Relaxed structures from a DFT study of Pb on Ge's site in Ge4SeS3 (P-1)

They can include metastable forms and reference structures, such as a clean host or a free molecule. Learned potentials proposed many of the starting structures, and made any amorphous part.

A periodic cell (Ge31PbS24Se8), relaxed in r2SCAN+rVV10:
64
Lattice="2.3529 -11.3034 -0.0003 -11.5463 -0.0593 -0.0006 -3.515 2.8268 -10.6645" pbc="T T T"
Ge -6.867 -7.423 -9.457
Ge -1.091 -7.378 -9.488
Ge -10.315 -4.63 -9.435
Ge -8.037 -1.788 -9.416
Ge -2.245 -1.745 -9.401
Ge -11.48 1.028 -9.403
Ge -5.679 1.052 -9.362
Ge -4.519 -4.632 -9.314
S -12.679 -5.047 -9.159
S -9.242 -7.858 -9.128
S -3.471 -7.831 -9.105
S -6.93 -5.011 -9.101
S -10.419 -2.199 -9.104
S -4.629 -2.195 -9.097
S -13.867 0.627 -9.108
S -8.071 0.629 -9.088
S -9.779 -5.035 -7.066
Se -6.387 -7.825 -6.964
Se -0.583 -7.778 -7.002
S -4.151 -5.011 -6.967
S -5.147 0.638 -7.012
S -10.923 0.662 -7.04
Se -7.518 -2.164 -6.933
Se -1.767 -1.947 -6.912
Ge -9.63 -7.43 -6.757
Ge -3.907 -7.389 -6.728
Ge -7.387 -4.692 -6.729
Ge -5 -1.77 -6.734
Ge -10.805 -1.719 -6.733
Ge -8.556 0.979 -6.728
Ge -2.773 1.002 -6.719
Pb -1.488 -4.681 -6.387
Ge -9.92 -9.543 -3.982
Ge -4.155 -9.514 -3.974
Ge -7.686 -6.784 -3.969
Ge -5.331 -3.876 -3.986
Ge -8.877 -1.124 -3.962
Ge -3.097 -1.085 -3.965
Ge -1.908 -6.784 -3.865
Ge -11.054 -3.904 -3.889
S -7.547 -9.185 -3.671
Se -10.936 -6.426 -3.696
Se -5.166 -6.395 -3.745
S -2.954 -3.495 -3.659
Se -12.136 -0.762 -3.738
Se -6.369 -0.732 -3.74
S -1.777 -9.164 -3.643
S -8.707 -3.528 -3.642
S -4.632 -9.179 -1.602
S 1.163 -9.178 -1.604
S -8.043 -6.357 -1.588
S -5.782 -3.53 -1.608
S -0.014 -3.5 -1.565
S -9.263 -0.685 -1.59
S -3.484 -0.676 -1.592
S -2.3 -6.329 -1.542
Ge -7.023 -9.571 -1.307
Ge -1.225 -9.566 -1.275
Ge -8.161 -3.943 -1.276
Ge -2.408 -3.906 -1.286
Ge -5.856 -1.114 -1.253
Ge -10.402 -6.83 -1.177
Ge -4.697 -6.767 -1.239
Ge -11.631 -1.127 -1.233

A periodic cell (Ge31PbS24Se8, charge +2), relaxed in r2SCAN+rVV10:
64
Lattice="2.3529 -11.3034 -0.0003 -11.5463 -0.0593 -0.0006 -3.515 2.8268 -10.6645" pbc="T T T"
Ge -4.784 -4.455 -9.858
Ge -6.791 -7.418 -9.426
Ge -1.075 -7.44 -9.448
Ge -10.592 -4.463 -9.424
Ge -8.048 -1.785 -9.398
Ge -2.26 -1.732 -9.406
Ge -11.442 1.053 -9.395
Ge -5.581 0.821 -9.338
S -3.351 -8.083 -9.174
S -9.165 -7.831 -9.125
S -6.988 -5.005 -9.07
S -10.457 -2.135 -9.095
S -4.676 -2.142 -9.133
S -13.841 0.645 -9.082
S -8.006 0.612 -9.081
S -1.692 -5.12 -8.918
S -3.534 -5.162 -7.658
S -9.831 -4.996 -7.154
Se -0.535 -7.778 -6.973
Se -6.203 -7.741 -6.951
S -5.096 0.529 -6.963
S -10.879 0.728 -7.03
Ge -3.657 -7.528 -6.878
Se -7.571 -2.125 -6.914
Se -1.777 -1.94 -6.893
Ge -9.578 -7.407 -6.792
Ge -7.457 -4.623 -6.709
Ge -5.009 -1.881 -6.728
Ge -10.822 -1.635 -6.668
Ge -8.49 1.025 -6.719
Ge -2.708 0.965 -6.687
Pb -1.249 -4.593 -6.037
Ge -9.886 -9.54 -3.991
Ge -4.131 -9.541 -4.009
Ge -8.842 -1.103 -3.95
Ge -3.08 -1.072 -3.979
Ge -7.731 -6.781 -3.93
Ge -1.987 -6.819 -3.851
Ge -5.386 -3.863 -3.893
S -7.522 -9.165 -3.666
S -1.746 -9.165 -3.665
Se -11.018 -6.41 -3.687
Ge -11.024 -3.856 -3.741
Se -12.108 -0.762 -3.734
Se -6.334 -0.752 -3.728
Se -5.241 -6.38 -3.636
S -8.703 -3.524 -3.604
S -2.979 -3.497 -3.641
S -4.597 -9.207 -1.628
S 1.157 -9.15 -1.613
S -9.244 -0.684 -1.577
S -3.451 -0.701 -1.606
S -8.156 -6.355 -1.534
S -2.436 -6.317 -1.502
S -5.806 -3.528 -1.543
S -0.045 -3.468 -1.487
Ge -6.985 -9.579 -1.312
Ge -1.21 -9.604 -1.318
Ge -2.472 -3.839 -1.265
Ge -4.803 -6.858 -1.167
Ge 1.039 -6.758 -1.223
Ge -8.2 -3.919 -1.219
Ge -11.615 -1.071 -1.231
Ge -5.836 -1.093 -1.218

A periodic cell (Ge31PbS24Se8, charge -2), relaxed in r2SCAN+rVV10:
64
Lattice="2.3529 -11.3034 -0.0003 -11.5463 -0.0593 -0.0006 -3.515 2.8268 -10.6645" pbc="T T T"
Ge -12.6 -7.418 -9.522
Ge -6.836 -7.405 -9.483
Ge -10.295 -4.642 -9.443
Ge -8.021 -1.809 -9.413
Ge -2.236 -1.761 -9.403
Ge -11.467 1.043 -9.393
Ge -5.676 1.068 -9.354
Ge -4.514 -4.634 -9.348
S -12.663 -5.041 -9.197
S -9.215 -7.849 -9.127
S -3.44 -7.819 -9.103
S -6.929 -5.009 -9.111
S -10.404 -2.2 -9.103
S -4.619 -2.185 -9.093
S -13.861 0.634 -9.113
S -8.074 0.632 -9.088
Se -6.376 -7.809 -6.977
Se -0.564 -7.76 -7.017
S -9.784 -5.046 -7.05
S -4.182 -5.012 -6.992
S -10.922 0.644 -7.01
S -5.145 0.632 -6.985
Se -7.52 -2.185 -6.892
Se -1.774 -1.977 -6.886
Ge -9.592 -7.426 -6.726
Ge -3.868 -7.365 -6.706
Ge -7.348 -4.721 -6.677
Ge -10.817 -1.757 -6.709
Ge -5 -1.792 -6.707
Ge -8.563 0.992 -6.728
Ge -2.772 1.01 -6.729
Pb -1.446 -4.755 -6.338
Ge -9.921 -9.547 -3.979
Ge -4.147 -9.519 -3.969
Ge -7.705 -6.736 -4.007
Ge -5.36 -3.85 -4.03
Ge -8.889 -1.143 -3.983
Ge -3.109 -1.1 -3.987
Ge -1.934 -6.745 -3.881
Ge -11.074 -3.865 -3.914
Se -5.166 -6.378 -3.778
S -7.558 -9.158 -3.709
S -1.774 -9.142 -3.676
Se -10.94 -6.409 -3.726
S -2.943 -3.493 -3.653
Se -12.135 -0.777 -3.726
Se -6.365 -0.744 -3.725
S -8.687 -3.534 -3.646
S -4.631 -9.174 -1.6
S 1.162 -9.169 -1.601
S -8.058 -6.356 -1.592
S -5.801 -3.541 -1.603
S -9.283 -0.704 -1.592
S -3.502 -0.691 -1.59
S -2.316 -6.331 -1.528
S -0.038 -3.509 -1.547
Ge -7.025 -9.587 -1.327
Ge -1.229 -9.582 -1.29
Ge -8.191 -3.94 -1.261
Ge -2.449 -3.903 -1.254
Ge -10.417 -6.8 -1.175
Ge -4.712 -6.736 -1.234
Ge -5.882 -1.142 -1.226
Ge -0.118 -1.094 -1.209

A periodic cell (Ge31PbS24Se8), relaxed in r2SCAN+rVV10:
64
Lattice="2.3529 -11.3034 -0.0003 -11.5463 -0.0593 -0.0006 -3.515 2.8268 -10.6645" pbc="T T T"
Pb -12.503 -7.562 -9.652
Ge -6.849 -7.449 -9.38
Ge -4.498 -4.625 -9.353
Ge -8.025 -1.778 -9.407
Ge -2.243 -1.745 -9.398
Ge -5.763 1.041 -9.359
Ge -10.3 -4.577 -9.344
Ge -11.477 1.017 -9.327
S -3.633 -7.887 -9.114
S -6.893 -5.029 -9.069
S -12.663 -4.868 -9.07
S -10.384 -2.173 -9.07
S -4.611 -2.2 -9.079
S -8.127 0.616 -9.053
S -9.248 -7.871 -9.041
S -13.86 0.63 -9.019
S -9.753 -5.027 -6.987
S -3.971 -5.033 -7.008
S -10.951 0.622 -6.973
S -5.18 0.641 -6.997
Se -6.381 -7.795 -6.885
Se -7.51 -2.154 -6.924
Se -1.755 -2.093 -6.905
Se -0.58 -7.757 -6.808
Ge -3.844 -7.447 -6.755
Ge -9.623 -7.43 -6.659
Ge -7.377 -4.677 -6.702
Ge -1.595 -4.629 -6.719
Ge -10.791 -1.78 -6.695
Ge -5.002 -1.756 -6.712
Ge -8.58 0.985 -6.676
Ge -2.812 1.029 -6.638
Ge -9.923 -9.539 -3.98
Ge -4.12 -9.526 -3.999
Ge -7.682 -6.751 -3.968
Ge -1.908 -6.755 -3.976
Ge -11.066 -3.912 -4.008
Ge -5.315 -3.873 -3.979
Ge -8.835 -1.148 -4.003
Ge -3.113 -1.103 -3.974
Se -12.134 -0.77 -3.785
Se -6.338 -0.746 -3.75
S -7.541 -9.171 -3.698
Se -10.945 -6.421 -3.721
Se -5.175 -6.392 -3.731
S -8.696 -3.542 -3.676
S -2.945 -3.501 -3.671
S -1.761 -9.157 -3.644
S -4.618 -9.179 -1.622
S 1.14 -9.126 -1.603
S -8.073 -6.346 -1.586
S -2.304 -6.318 -1.588
S -5.786 -3.523 -1.605
S -0.013 -3.503 -1.63
S -9.252 -0.711 -1.638
S -3.478 -0.674 -1.593
Ge -6.974 -9.579 -1.393
Ge -1.248 -9.558 -1.286
Ge -8.176 -3.923 -1.306
Ge -2.417 -3.904 -1.31
Ge -11.632 -1.183 -1.349
Ge -10.448 -6.759 -1.229
Ge -4.674 -6.753 -1.236
Ge -5.855 -1.107 -1.247

A periodic cell (Ge31PbS24Se8, charge +2), relaxed in r2SCAN+rVV10 with forces of up to 0.13 eV/Å left:
64
Lattice="2.3529 -11.3034 -0.0003 -11.5463 -0.0593 -0.0006 -3.515 2.8268 -10.6645" pbc="T T T"
Pb -12.487 -7.57 -9.65
Ge -6.832 -7.469 -9.397
Ge -4.465 -4.652 -9.36
Ge -10.269 -4.59 -9.36
Ge -13.764 -1.819 -9.419
Ge -7.998 -1.795 -9.428
Ge -5.756 1.024 -9.373
Ge -11.469 1.005 -9.349
S -3.613 -7.93 -9.122
S -12.611 -4.883 -9.06
S -9.221 -7.907 -9.031
S -6.844 -5.06 -9.045
S -10.33 -2.199 -9.048
S -4.557 -2.231 -9.05
S -13.825 0.591 -9
S -8.094 0.57 -9.027
S -9.715 -5.083 -7.016
S -3.933 -5.071 -7.032
Se -7.459 -2.21 -6.967
S -10.918 0.573 -7.008
S -5.142 0.595 -7.023
Se -6.36 -7.838 -6.912
Se -1.713 -2.131 -6.947
Se -0.54 -7.788 -6.826
Ge -3.81 -7.489 -6.753
Ge -7.355 -4.722 -6.686
Ge -1.563 -4.662 -6.711
Ge -10.763 -1.807 -6.677
Ge -4.972 -1.788 -6.7
Ge -9.591 -7.475 -6.635
Ge -8.57 0.958 -6.648
Ge -2.8 1.016 -6.619
Ge -9.949 -9.493 -3.99
Ge -4.15 -9.479 -4.009
Ge -7.711 -6.716 -3.984
Ge -1.931 -6.71 -3.987
Ge -11.085 -3.886 -4.041
Ge -5.327 -3.835 -4.013
Ge -8.856 -1.12 -4.026
Ge -3.136 -1.053 -3.996
Se -12.175 -0.718 -3.766
S -7.575 -9.129 -3.685
Se -10.97 -6.377 -3.697
Se -5.201 -6.345 -3.738
Se -6.377 -0.694 -3.706
S -1.802 -9.107 -3.627
S -8.732 -3.5 -3.649
S -2.98 -3.433 -3.648
S -0.054 -3.484 -1.658
S -9.292 -0.68 -1.669
S -4.653 -9.138 -1.631
S 1.107 -9.105 -1.615
S -8.093 -6.314 -1.603
S -2.335 -6.276 -1.598
S -5.822 -3.489 -1.637
S -3.529 -0.635 -1.627
Ge -6.994 -9.551 -1.392
Ge -11.65 -1.181 -1.351
Ge -1.276 -9.527 -1.275
Ge -8.188 -3.907 -1.297
Ge -2.437 -3.881 -1.293
Ge -10.457 -6.746 -1.215
Ge -4.702 -6.717 -1.246
Ge -5.878 -1.095 -1.228

A periodic cell (Ge31PbS24Se8, charge -2), relaxed in r2SCAN+rVV10:
64
Lattice="2.3529 -11.3034 -0.0003 -11.5463 -0.0593 -0.0006 -3.515 2.8268 -10.6645" pbc="T T T"
Pb -12.447 -7.606 -9.679
Ge -6.798 -7.468 -9.424
Ge -8.03 -1.739 -9.429
Ge -2.236 -1.712 -9.404
Ge -11.449 1.056 -9.365
Ge -5.746 1.091 -9.393
Ge -10.293 -4.596 -9.341
Ge -4.486 -4.647 -9.332
S -9.216 -7.851 -9.063
S -3.613 -7.849 -9.11
S -6.886 -5.032 -9.075
S -12.658 -4.88 -9.077
S -10.388 -2.167 -9.089
S -4.607 -2.195 -9.091
S -8.126 0.645 -9.064
S -13.848 0.654 -9.024
S -3.955 -5.054 -6.961
S -10.966 0.643 -7.001
S -5.199 0.659 -7.019
Se -6.391 -7.795 -6.888
S -9.744 -5.058 -6.946
Se -7.516 -2.154 -6.937
Se -1.758 -2.093 -6.907
Se -0.614 -7.751 -6.799
Ge -3.819 -7.484 -6.707
Ge -7.376 -4.695 -6.697
Ge -1.582 -4.646 -6.719
Ge -10.799 -1.751 -6.711
Ge -5.016 -1.731 -6.727
Ge -9.611 -7.475 -6.619
Ge -8.574 0.993 -6.648
Ge -2.811 1.04 -6.611
Ge -9.957 -9.494 -4.033
Ge -4.148 -9.487 -4.036
Ge -7.727 -6.733 -4.039
Ge -1.94 -6.742 -4.038
Ge -11.064 -3.927 -4.024
Ge -5.319 -3.885 -3.978
Ge -8.832 -1.15 -4.012
Ge -3.117 -1.099 -3.969
S -7.559 -9.143 -3.754
Se -12.149 -0.75 -3.834
Se -6.346 -0.729 -3.788
S -1.771 -9.14 -3.684
Se -10.945 -6.425 -3.703
Se -5.176 -6.397 -3.723
S -8.69 -3.55 -3.68
S -2.946 -3.503 -3.667
S -4.63 -9.188 -1.624
S 1.127 -9.131 -1.612
S -8.101 -6.368 -1.59
S -2.328 -6.343 -1.593
S -5.793 -3.537 -1.596
S -0.015 -3.511 -1.636
S -9.266 -0.699 -1.65
S -3.484 -0.665 -1.587
Ge -7.008 -9.533 -1.414
Ge -11.644 -1.175 -1.378
Ge -1.273 -9.522 -1.296
Ge -8.193 -3.966 -1.299
Ge -2.423 -3.945 -1.302
Ge -5.863 -1.105 -1.262
Ge -4.713 -6.767 -1.214
Ge 1.066 -6.71 -1.186

A periodic cell (Ge31PbS24Se8, charge +1, atomic moments summing to 0.7 μB), relaxed in r2SCAN+rVV10:
64
Lattice="2.3529 -11.3034 -0.0003 -11.5463 -0.0593 -0.0006 -3.515 2.8268 -10.6645" pbc="T T T"
Pb -1.083 -7.499 -9.624
Ge -4.344 -5.15 -9.355
Ge -10.268 -4.617 -9.356
Ge -7.992 -1.907 -9.393
Ge -2.354 -1.641 -9.426
Ge -6.847 -7.593 -9.343
Ge -5.514 0.569 -9.312
Ge -11.464 1.015 -9.347
S -3.785 -7.578 -9.118
S -6.765 -5.198 -9.085
S -12.613 -4.862 -9.059
S -10.345 -2.221 -9.066
S -4.728 -1.866 -9.075
S -7.916 0.456 -9.059
S -9.259 -7.902 -9.042
S -13.81 0.675 -8.971
S -9.664 -5.064 -7.019
S -3.974 -4.919 -6.961
Se -1.76 -2.062 -6.963
S -10.841 0.577 -7.019
Se -7.469 -2.264 -6.918
S -5.166 0.735 -6.906
Se -6.382 -7.896 -6.839
Se -0.604 -7.718 -6.788
Ge -9.632 -7.457 -6.668
Ge -3.866 -7.367 -6.725
Ge -7.278 -4.785 -6.727
Ge -1.583 -4.578 -6.716
Ge -10.792 -1.803 -6.714
Ge -4.992 -1.706 -6.675
Ge -8.471 0.893 -6.677
Ge -2.791 1.094 -6.565
Ge -11.056 -3.91 -4.057
Ge -9.915 -9.508 -3.99
Ge -4.173 -9.491 -3.976
Ge -7.692 -6.757 -3.978
Ge -1.936 -6.691 -3.992
Ge -5.352 -3.849 -3.985
Ge -8.857 -1.148 -4.007
Ge -3.155 -1.029 -3.972
Se -12.173 -0.737 -3.803
S -7.542 -9.168 -3.663
S -1.806 -9.096 -3.652
Se -10.97 -6.394 -3.712
Se -5.195 -6.361 -3.714
S -2.992 -3.426 -3.666
Se -6.372 -0.72 -3.721
S -8.706 -3.533 -3.647
S -0.053 -3.477 -1.687
S -9.28 -0.708 -1.651
S -4.629 -9.175 -1.599
S 1.117 -9.094 -1.617
S -8.09 -6.328 -1.593
S -2.328 -6.26 -1.599
S -5.807 -3.52 -1.616
S -3.51 -0.623 -1.603
Ge -6.99 -9.581 -1.354
Ge -11.657 -1.162 -1.379
Ge -1.265 -9.515 -1.331
Ge -8.183 -3.927 -1.284
Ge -2.433 -3.871 -1.347
Ge -10.467 -6.722 -1.202
Ge -4.681 -6.742 -1.218
Ge -5.866 -1.106 -1.232

A periodic cell (Ge31PbS24Se8), relaxed in r2SCAN+rVV10:
64
Lattice="2.3529 -11.3034 -0.0003 -11.5463 -0.0593 -0.0006 -3.515 2.8268 -10.6645" pbc="T T T"
Ge -1.067 -7.388 -9.46
Ge -6.887 -7.431 -9.352
Ge -10.299 -4.63 -9.364
Ge -8.035 -1.786 -9.427
Ge -2.25 -1.742 -9.422
Ge -11.479 1.012 -9.366
Ge -5.704 1.019 -9.381
Ge -4.521 -4.57 -9.276
S -9.223 -7.863 -9.058
S -3.438 -7.853 -9.084
S -12.691 -5.029 -9.074
S -10.408 -2.213 -9.077
S -4.634 -2.185 -9.06
S -13.865 0.61 -9.064
S -8.095 0.634 -9.072
S -6.919 -5 -9.027
Se -0.586 -7.756 -6.96
S -9.786 -5.027 -6.995
S -3.982 -5.004 -6.97
S -10.945 0.612 -7.008
S -5.181 0.649 -7.017
Se -6.349 -7.803 -6.912
Se -7.54 -2.133 -6.925
Se -1.756 -2.107 -6.926
Ge -9.64 -7.427 -6.677
Ge -3.831 -7.416 -6.705
Ge -7.423 -4.648 -6.663
Ge -1.591 -4.627 -6.691
Ge -10.794 -1.785 -6.699
Ge -5.034 -1.74 -6.678
Ge -8.571 0.964 -6.696
Ge -2.809 1.026 -6.682
Ge -4.163 -9.527 -4.034
Ge -7.678 -6.776 -3.994
Ge -1.92 -6.739 -4.039
Ge -11.106 -3.901 -3.964
Ge -5.309 -3.879 -4
Ge -8.877 -1.112 -3.956
Ge -9.897 -9.528 -3.936
Ge -3.111 -1.113 -3.934
S -1.813 -9.127 -3.818
Se -10.949 -6.422 -3.75
Se -5.168 -6.402 -3.774
Se -6.363 -0.75 -3.754
S -7.507 -9.18 -3.711
S -8.735 -3.514 -3.673
S -2.938 -3.524 -3.693
Se -12.14 -0.758 -3.741
S -4.607 -9.17 -1.641
S 1.343 -9.105 -1.565
S -8.042 -6.324 -1.617
S -2.316 -6.338 -1.646
S -5.808 -3.567 -1.625
S -0.038 -3.484 -1.597
S -3.489 -0.847 -1.573
S -9.272 -0.68 -1.587
Ge -7.017 -9.558 -1.346
Ge -10.384 -6.786 -1.254
Ge -4.682 -6.76 -1.283
Ge -8.187 -3.926 -1.328
Ge -2.425 -3.908 -1.328
Ge -5.844 -1.172 -1.26
Ge -11.648 -1.123 -1.258
Pb -1.353 -9.445 -1.089

A periodic cell (Ge31PbS24Se8, charge +2), relaxed in r2SCAN+rVV10 with forces of up to 0.11 eV/Å left:
64
Lattice="2.3529 -11.3034 -0.0003 -11.5463 -0.0593 -0.0006 -3.515 2.8268 -10.6645" pbc="T T T"
Ge -2.301 -1.717 -9.561
Ge -8.082 -1.735 -9.466
Ge -11.457 1.026 -9.368
Ge -1.024 -7.45 -9.346
Ge -6.954 -7.395 -9.324
Ge -10.273 -4.652 -9.31
Ge -5.74 1.046 -9.349
Ge -4.585 -4.499 -9.153
S -10.432 -2.213 -9.08
S -4.661 -2.132 -9.12
S -13.878 0.606 -9.118
S -8.122 0.701 -9.095
S -9.28 -7.848 -9.025
S -3.431 -7.841 -9.048
S -12.675 -5.096 -9.017
S -6.962 -4.954 -8.981
Se -1.715 -2.206 -6.969
Se -7.582 -2.089 -6.97
S -10.961 0.619 -7.009
S -5.176 0.659 -7.021
Se -6.406 -7.755 -6.893
S -9.801 -5.028 -6.942
S -3.999 -4.974 -6.918
Se -0.596 -7.866 -6.831
Ge -2.781 0.928 -6.761
Ge -3.9 -7.399 -6.653
Ge -1.587 -4.713 -6.688
Ge -10.74 -1.777 -6.706
Ge -5.093 -1.72 -6.733
Ge -8.597 1.008 -6.706
Ge -9.636 -7.445 -6.626
Ge -7.446 -4.603 -6.608
Ge -2.795 -1.45 -4.594
Ge -7.714 -6.752 -3.983
Ge -5.23 -3.891 -3.995
Ge -9.045 -1.06 -4.025
Ge -3.896 -9.574 -3.925
Ge -9.896 -9.508 -3.896
Ge -2.035 -6.338 -3.923
Ge -11.067 -3.86 -3.937
Se -6.563 -0.731 -3.862
Se -12.093 -0.76 -3.753
S -7.477 -9.153 -3.693
Se -11.062 -6.374 -3.727
Se -5.222 -6.389 -3.732
S -2.76 -3.825 -3.701
S -8.72 -3.456 -3.704
S -1.563 -10.1 -3.435
S -3.704 -0.47 -2.153
S -5.752 -3.449 -1.659
S -4.545 -9.173 -1.619
S -8.06 -6.249 -1.618
S -9.327 -0.65 -1.617
S 1.432 -9.059 -1.513
S -2.321 -6.353 -1.515
S 0.052 -3.509 -1.525
Ge -8.156 -3.848 -1.367
Ge -6.012 -1.045 -1.416
Ge -7.005 -9.532 -1.337
Ge -10.368 -6.742 -1.252
Ge -4.717 -6.772 -1.233
Ge -2.327 -3.916 -1.228
Ge -0.12 -1.067 -1.219
Pb -1.186 -9.306 -0.706

A periodic cell (Ge31PbS24Se8, charge +1, atomic moments summing to 0.7 μB), relaxed in r2SCAN+rVV10:
64
Lattice="2.3529 -11.3034 -0.0003 -11.5463 -0.0593 -0.0006 -3.515 2.8268 -10.6645" pbc="T T T"
Ge -1.054 -7.405 -9.456
Ge -10.275 -4.642 -9.372
Ge -8.024 -1.788 -9.441
Ge -2.232 -1.747 -9.44
Ge -11.471 0.993 -9.374
Ge -5.701 1.003 -9.385
Ge -6.885 -7.446 -9.345
Ge -4.5 -4.574 -9.269
S -9.221 -7.882 -9.062
S -3.43 -7.868 -9.091
S -12.654 -5.044 -9.056
S -10.376 -2.232 -9.058
S -13.854 0.594 -9.068
S -8.086 0.618 -9.066
S -6.889 -5.012 -9.01
S -4.598 -2.197 -9.045
Se -0.574 -7.781 -6.964
S -9.758 -5.048 -7.015
S -3.952 -5.028 -6.976
Se -7.507 -2.155 -6.956
Se -1.725 -2.136 -6.953
S -10.931 0.594 -7.011
S -5.161 0.629 -7.02
Se -6.337 -7.82 -6.91
Ge -9.626 -7.45 -6.683
Ge -3.817 -7.442 -6.716
Ge -7.402 -4.664 -6.654
Ge -1.568 -4.648 -6.685
Ge -10.777 -1.792 -6.684
Ge -5.009 -1.751 -6.663
Ge -8.565 0.95 -6.682
Ge -2.793 1.004 -6.677
Ge -1.929 -6.738 -4.052
Ge -4.162 -9.493 -4.037
Ge -7.687 -6.765 -4.005
Ge -11.13 -3.874 -3.983
Ge -5.327 -3.861 -4.01
Ge -8.909 -1.08 -3.951
Ge -9.914 -9.49 -3.925
Ge -3.144 -1.083 -3.916
S -1.813 -9.114 -3.81
Se -5.189 -6.371 -3.751
S -7.518 -9.158 -3.701
Se -10.973 -6.386 -3.733
S -8.772 -3.479 -3.658
S -2.969 -3.495 -3.674
Se -12.179 -0.72 -3.714
Se -6.398 -0.716 -3.735
S -2.329 -6.306 -1.656
S -4.617 -9.15 -1.638
S 1.327 -9.07 -1.55
S -8.065 -6.286 -1.627
S -5.851 -3.538 -1.643
S -0.079 -3.46 -1.623
S -3.531 -0.835 -1.564
S -9.306 -0.657 -1.592
Ge -7.029 -9.532 -1.334
Ge -4.679 -6.748 -1.271
Ge -8.207 -3.903 -1.323
Ge -2.446 -3.89 -1.32
Ge -5.881 -1.15 -1.254
Ge -10.391 -6.762 -1.244
Ge -0.13 -1.049 -1.247
Pb -1.367 -9.436 -1.074

A periodic cell (Ge71PbS54Se18), relaxed in r2SCAN+rVV10:
144
Lattice="6.8548 8.5378 -10.6638 6.9353 8.5062 10.6651 10.3842 -8.4173 -10.6642" pbc="T T T"
Ge 14.567 1.169 -17.392
Ge 14.248 -0.917 -14.706
Ge 16.498 1.855 -14.695
Ge 13.092 4.734 -14.646
Ge 18.858 4.76 -14.633
S 16.591 -0.527 -14.474
Se 13.239 2.205 -14.43
S 15.462 5.087 -14.341
S 21.229 5.136 -14.333
S 11.491 -3.42 -12.253
S 13.778 -0.59 -12.306
S 10.331 2.224 -12.266
S 16.082 2.257 -12.299
S 12.605 5.04 -12.271
S 18.37 5.08 -12.263
Ge 11.39 -0.999 -11.983
Ge 10.219 4.643 -11.979
Ge 15.983 4.68 -11.982
Ge 13.71 1.822 -11.948
Ge 12.545 7.455 -11.92
Ge 18.308 7.497 -11.912
Ge 10.491 -7.339 -9.446
Ge 12.821 -4.531 -9.371
Ge 9.316 -1.683 -9.43
Ge 11.646 1.133 -9.362
Ge 8.147 3.968 -9.424
Ge 13.911 3.991 -9.423
Ge 19.697 4.023 -9.431
Ge 10.465 6.779 -9.367
Ge 16.233 6.815 -9.37
Ge 22.013 6.844 -9.379
Ge 15.049 -1.658 -9.335
Ge 17.411 1.202 -9.273
S 10.435 -4.921 -9.089
S 12.709 -2.095 -9.063
S 9.257 0.732 -9.079
S 11.537 3.553 -9.082
S 17.309 3.591 -9.066
S 8.079 6.382 -9.075
S 13.847 6.409 -9.079
S 19.624 6.437 -9.084
S 10.359 9.202 -9.084
S 16.131 9.235 -9.088
S 21.907 9.266 -9.092
S 15.018 0.77 -9.025
S 7.573 -4.967 -7.016
S 6.399 0.686 -7.011
S 12.15 0.725 -6.993
S 5.212 6.339 -7.023
S 10.989 6.37 -7.008
S 16.758 6.407 -7.01
Se 7.448 9.232 -6.962
Se 9.789 -2.077 -6.937
Se 8.621 3.578 -6.933
Se 14.384 3.618 -6.925
Se 13.22 9.254 -6.94
Se 18.994 9.287 -6.949
Ge 9.945 -4.609 -6.714
Ge 6.534 -1.716 -6.718
Ge 12.284 -1.678 -6.69
Ge 8.771 1.05 -6.705
Ge 14.512 1.098 -6.66
Ge 5.362 3.941 -6.716
Ge 11.127 3.969 -6.713
Ge 16.89 4.015 -6.692
Ge 7.581 6.705 -6.697
Ge 13.359 6.727 -6.705
Ge 19.135 6.761 -6.712
Ge 9.949 9.611 -6.712
Ge 15.725 9.648 -6.72
Ge 8.465 -1.047 -3.959
Ge 5.068 1.823 -3.989
Ge 10.821 1.889 -3.961
Ge 16.595 1.921 -3.962
Ge 13.052 4.65 -3.953
Ge 18.846 4.677 -3.953
Ge 15.434 7.565 -3.971
Ge 11.914 10.295 -3.973
Ge 17.664 10.32 -3.974
Ge 14.256 13.214 -3.968
Ge 14.228 -0.999 -3.949
Ge 7.278 4.583 -3.915
Ge 9.684 7.554 -3.925
Se 14.417 10.691 -3.75
Se 5.201 -0.701 -3.749
Se 10.969 -0.639 -3.735
S 7.441 2.162 -3.694
S 13.194 2.246 -3.665
S 18.967 2.271 -3.671
Se 4.033 4.967 -3.746
Se 9.791 5.014 -3.73
Se 15.563 5.038 -3.737
S 12.078 7.892 -3.694
S 17.806 7.92 -3.677
Se 8.633 10.656 -3.747
S 16.626 13.571 -3.672
S 2.281 -0.668 -1.596
S 8.062 -0.645 -1.596
S 13.827 -0.588 -1.586
S 4.548 2.112 -1.62
S 10.326 2.202 -1.595
S 16.106 2.234 -1.596
S 6.876 4.837 -1.56
S 12.649 5.069 -1.59
S 9.35 7.892 -1.565
S 14.959 7.882 -1.604
S 11.526 10.741 -1.607
S 13.769 13.541 -1.602
Ge 2.169 1.748 -1.319
Ge 7.934 1.787 -1.319
Ge 13.715 1.837 -1.305
Ge 4.518 4.509 -1.26
Ge 10.271 4.624 -1.255
Ge 12.556 7.498 -1.321
Ge 9.178 10.266 -1.26
Ge 14.892 10.295 -1.256
Ge 11.384 13.148 -1.315
Ge 13.699 15.951 -1.251
Ge 16.05 4.652 -1.248
Pb 6.669 7.54 -1.08
Ge 5.876 1.109 1.238
Ge 11.65 1.138 1.226
Ge 10.491 6.797 1.224
Ge 8.209 3.912 1.287
Ge 13.984 3.959 1.291
Ge 12.811 9.614 1.296
S 5.818 3.528 1.598
S 11.597 3.553 1.587
S 8.109 6.345 1.583
S 13.88 6.381 1.579
S 10.42 9.211 1.597
S 12.706 12.034 1.58
S 2.958 3.478 3.657
S 8.729 3.513 3.651
Se 10.961 6.402 3.72
S 7.563 9.173 3.698
Se 9.787 12.054 3.727
Se 5.18 6.36 3.767
Ge 5.327 3.817 3.969
Ge 11.1 3.877 3.952
Ge 7.699 6.758 3.955
Ge 9.952 9.533 3.967
Ge 9.63 7.433 6.704
Se 6.353 7.81 6.926
